Calculated properties

Crystal  Symmetry  Functional  E$_{form}$ [eV/atom]
ScNdSb  I4/mmm  r2SCAN  -1.02